Calculated properties

Crystal; Symmetry; Functional; Remark; Energy of mixing from In2Ge2O7 and In2Si2O7 in the Fd-3m structure [meV/atom]
In2SiGeO7; Imma; r²SCAN0; doubtful: it includes the strain energy of another functional's geometry; -1.674
In4SiGe3O14; R-3m; SevenNet-0+D3(BJ) (machine-learned potential); doubtful: the cell and its end members may not have kept one structure; 0.874